DFT results

r²SCAN gives Hf4ZnGe (P4/mcc) an interband ε2 (0.5 eV) of 67, an interband ε2 (0.75 eV) of 35, an interband ε2 (1 eV) of 31, an interband ε2 (1.25 eV) of 27, an interband ε2 (1.5 eV) of 18 and an interband ε2 (2 eV) of 14.
r²SCAN predicts that Hf3ZrN4 (P63/mmc) has an interband ε2 (0.5 eV) of 92, an interband ε2 (0.75 eV) of 94, an interband ε2 (1 eV) of 65, an interband ε2 (1.25 eV) of 33, an interband ε2 (1.5 eV) of 23 and an interband ε2 (2 eV) of 10.